Calculated properties

scalar-relativistic CCSD(T) gives a neutral H atom interacting with a neutral O atom in vacuum (lowest electronic state found, relative to the separated-atom limit) (remark: not checked against measurements) an interaction energy (0.05 Å apart) of 1738.3 eV, an interaction energy (0.07 Å apart) of 1126.1 eV, an interaction energy (0.1 Å apart) of 691.0 eV, an interaction energy (0.125 Å apart) of 499.2 eV, an interaction energy (0.15 Å apart) of 376.5 eV and an interaction energy (0.2 Å apart) of 229.9 eV.